Simulation summary

Pb2Te3 (C2/c, no. 15) by DFT (PBEsol) → orientationally averaged effective hole mass (harmonic average) 0.183 m0
sodium hydrosulfide (Pmc21, no. 26) by DFT (PBEsol) (remark: doubtful) → orientationally averaged effective hole mass (harmonic average) 1.665 m0
brookite (titanium dioxide), +0.75% [100] uniaxial strain by DFT (PBEsol) → orientationally averaged effective hole mass (harmonic average) 1.488 m0, energy relative to the unstrained structure 0.337 meV per atom, uniaxial stress (tension positive) 1.424 GPa [experimental value: unstrained TiO2 (anatase, I41/amd): hole mass = 0.8 m_e (298 K)]
MoWS3Se, sheet, in-plane uniaxial ε = +2%, ⊥ shortest lattice translation, other dimensions kept constant by GFN1-xTB (tight binding) → orientationally averaged effective hole mass (harmonic average) 1.196 m0, energy relative to the unstrained structure 3.540 meV per atom, uniaxial stress (tension positive) 1.809 N/m
Li2NaCs2Br5 (P1, no. 1) by DFT (PBEsol) → orientationally averaged effective hole mass (harmonic average) 1.774 m0
magnesium titanate (P4mm, no. 99), using the MgHfO3 cell parameters by LDA+U (remark: doubtful) → orientationally averaged effective hole mass (harmonic average) 1.716 m0
pyrite platinum pernitride, biaxially strained by +0.8% in the (001) plane by WC (remark: doubtful) → orientationally averaged effective hole mass (harmonic average) 0.257 m0
C4Cl3CoO4Ge (R3, no. 146), at 0.5 GPa by r2SCAN+D3(BJ) (remark: doubtful) → orientationally averaged effective hole mass (harmonic average) 9.014 m0